Relaxed structures from a DFT study of a free-standing 1.07 nm diameter [001] nanowire of IrSi (Pnma); 40 atoms per repeat

They can include metastable forms, forms that only their symmetry keeps from distorting, and reference structures, such as a clean host or a free molecule. Many lattices were held, and may come from another functional.

A wire (20 Ir and 20 Si atoms), relaxed in PBEsol:
40
Lattice="6.2777 0 0 0 21.5 0 0 -10.75 18.6196" pbc="T F F"
Si 5.966 6.076 4.244
Ir 1.892 3.209 5.24
Ir 1.83 6.032 5.162
Ir 4.248 4.759 5.283
Ir 4.395 7.56 5.34
Si 0.247 1.775 6.039
Si 0.418 7.776 6.059
Si 0.268 4.551 6.158
Si 3.625 2.889 6.722
Si 3.3 9.153 6.712
Si 3.55 6.172 7.039
Ir 1.252 9.099 7.77
Ir 5.084 1.56 7.87
Ir 1.365 2.919 7.927
Ir 1.301 6.139 7.886
Ir 5.044 4.528 7.999
Ir 4.992 7.937 7.953
Si 2.958 1.489 8.904
Si 2.769 4.546 8.979
Si 2.788 7.851 8.961
Si 5.908 6.204 9.64
Si 5.926 2.899 9.658
Si 6.096 9.261 9.715
Ir 1.906 6.222 10.621
Ir 1.853 2.813 10.666
Ir 4.44 4.611 10.734
Ir 4.504 7.831 10.692
Ir 1.946 9.19 10.749
Ir 4.391 1.651 10.849
Si 0.411 4.578 11.581
Si 0.161 1.597 11.908
Si 0.486 7.861 11.898
Si 3.407 6.199 12.461
Si 3.557 2.974 12.561
Si 3.385 8.975 12.581
Ir 1.257 3.19 13.28
Ir 1.109 5.991 13.336
Ir 5.031 7.541 13.379
Ir 4.969 4.718 13.458
Si 2.827 4.674 14.375

A wire (20 Ir and 20 Si atoms), relaxed in r2SCAN:
40
Lattice="6.2777 0 0 0 21.5 0 0 -10.75 18.6196" pbc="T F F"
Si 5.941 6.087 4.262
Ir 1.791 6.049 5.173
Ir 1.892 3.15 5.256
Ir 4.233 4.772 5.286
Ir 4.399 7.608 5.339
Si 0.279 1.71 6.065
Si 0.277 4.53 6.141
Si 0.419 7.806 6.077
Si 3.326 9.223 6.722
Si 3.629 2.897 6.763
Si 3.563 6.203 7.039
Ir 1.263 9.172 7.744
Ir 5.078 1.509 7.866
Ir 1.377 2.866 7.943
Ir 1.317 6.153 7.905
Ir 4.978 8.001 7.949
Ir 5.041 4.536 7.978
Si 2.962 1.443 8.923
Si 2.767 4.544 8.967
Si 2.758 7.881 8.957
Si 5.897 2.869 9.663
Si 5.905 6.206 9.653
Si 6.101 9.307 9.696
Ir 1.902 6.214 10.641
Ir 1.839 2.749 10.671
Ir 4.456 4.597 10.714
Ir 4.516 7.884 10.677
Ir 1.939 9.241 10.753
Ir 4.402 1.578 10.875
Si 0.424 4.547 11.58
Si 0.187 1.527 11.897
Si 0.49 7.853 11.856
Si 3.558 2.944 12.542
Si 3.416 6.22 12.478
Si 3.418 9.04 12.555
Ir 1.26 3.142 13.28
Ir 1.094 5.978 13.333
Ir 4.93 4.701 13.446
Ir 5.031 7.6 13.364
Si 2.803 4.663 14.357
